Calculated properties

Calculations on Ta diffusion along the fcc Rh Σ3[1-10](111) STGB with r2SCAN meta-GGA (remark: this method missed its lab check) yield an activation energy including any defect formation (along [1-10]) of 3.36 eV, an activation energy including any defect formation (along [11-2]) of 3.36 eV, an activation energy in the easiest direction minus the bulk's of -0.35 eV and an activation energy in the easiest direction minus the bulk's, plus the segregation energy of -0.43 eV.